Calculated properties

Q: What does MS-B86bl give for Sc<sub>4</sub>B<sub>7</sub>C in Pmm2, orthorhombic (pair arrangement: intermediate)?
A: The average DOS within approximately ±0.4 eV of the Fermi level is 0.269 states/eV per atom and the pair association energy (negative favors association) is 0.121 eV.

Q: What does PBEsol+D3(BJ) give for Ge<sub>2</sub>PN<sub>3</sub> in P2<sub>1</sub>, monoclinic (remark: doubtful: it includes the strain energy of another functional's geometry)?
A: The excess enthalpy over a mechanical mixture of Pa-3 GeN<sub>2</sub> and Pa-3 GeP<sub>2</sub> is 270.5 meV/atom.

Q: What does DFT (PBEsol) give for a neutral vacancy on the Na sublattice in NiNaSO<sub>4</sub>F in C2/c, monoclinic (cell size N<sub>atoms</sub> = 32) (remark: not the ground state)?
A: The net spin magnetic moment per cell is 7 Bohr magnetons and the maximum spin magnetic moment on a single atom is 1.488 Bohr magnetons.

Q: What does DFT (PBEsol) give for Ti4TaRu3Cu2 in R3m?
A: The average DOS within approximately ±0.2 eV of the Fermi level is 0.645 states/eV per atom, the G<sub>VRH</sub> is 50.79 GPa, the isotropic Young's modulus in the Voigt–Reuss–Hill (VRH) scheme is 140.6 GPa, the elastic modulus C<sub>11</sub> is 292.2 GPa, the elastic modulus C<sub>12</sub> is 172.7 GPa and the elastic modulus C<sub>13</sub> is 142.4 GPa.

Task: estimate the r²SCAN+rVV10 result for a neutral Mo-on-Hf antisite in MoHfO<sub>4</sub> in I4<sub>1</sub>/amd, tetragonal (24-atom host supercell, chemical potentials taken from the elemental phases).
Answer: defect formation energy 5.20 eV

In experiments on Pt3Fe (phase not stated), the ordered moment is 3.3 μB (for Fe).
Task: estimate the vdW-DF2 result for Pt<sub>3</sub>Fe in P6<sub>3</sub>/mmc, hexagonal.
Answer: average DOS within approximately ±0.4 eV of the Fermi level 1.106 states/eV per atom and maximum spin magnetic moment on a single atom 3.021 Bohr magnetons

Task: estimate the hybrid DFT (HSE06) result for Co<sub>2</sub>PdIrSi<sub>2</sub> in P4mm, tetragonal.
Answer: calculated band gap 0.00 eV

Q: What does DFT (r2SCAN) give for BaSrZn2SiSn in P3m1?
A: The heat of formation is -0.53 eV/atom.

Task: estimate the PET-OMAD-S (machine-learned potential) result for a neutral Al-on-As antisite (site 1 of 5) in Al<sub>3</sub>Ga<sub>3</sub>NAs<sub>5</sub> in Pm, monoclinic (24-atom host supercell, chemical potentials taken from the elemental phases).
Answer: defect formation energy 2.92 eV

Q: What does DFT (LDA) give for a Co atom occupying a Rh lattice site in InRh<sub>3</sub>Mg<sub>3</sub> in R-3m, rhombohedral (Co doping level: 16.7%)?
A: The average DOS within approximately ±0.4 eV of the Fermi level is 0.498 states/eV per atom.

Q: What does DFT (r2SCAN) give for a Sn atom occupying a Cr lattice site (site 2 of 4) in ordered CrW<sub>0.5</sub>Mo<sub>0.5</sub>N<sub>2</sub> in P3m1, trigonal (Sn doping level: 25%)?
A: The average DOS within approximately ±0.4 eV of the Fermi level is 0.401 states/eV per atom, the spin polarization P close to the Fermi level is 13.01 %, the net spin magnetic moment per cell is 6.079 Bohr magnetons and the maximum spin magnetic moment on a single atom is 2.327 Bohr magnetons.

Task: estimate the DFT (r2SCAN) result for a S atom occupying an O lattice site in YLa<sub>2</sub>MgO in P4/mmm, tetragonal (1 in every 6 substituted) (remark: doubtful).
Answer: energy of substitution 2.31 eV